Within TASK, interstitial-type In defect near the boundary of non-crystalline Al2O3 on non-crystalline InGaZn4O7 (4.5 Å into the amorphous Al2O3 from interface 2, bonded to 6 O at charge +3, bonded to 1 Al + 1 O at charge +1) (remark: one site in one model; a metastable level in HSE06; the same calculation in HSE06 missed its lab check) is found to have a Fermi level above the amorphous InGaZn4O7 VBM at which charge states +2 and +1 have equal formation energy of 2.16 eV. N-on-O substitutional defect near the amorphous HfO2/amorphous InGaZn4O7 heterointerface (4.0 Å into the amorphous InGaZn4O7 from interface 2, at a site bonded to 1 Ga + 2 Zn) was studied in TASK (remark: one site in one model; a metastable level in HSE06; not converged with the cell's size; the same calculation in HSE06 missed its lab check), where its Fermi level above the amorphous InGaZn4O7 VBM at which charge states +2 and +1 have equal formation energy equals 1.18 eV.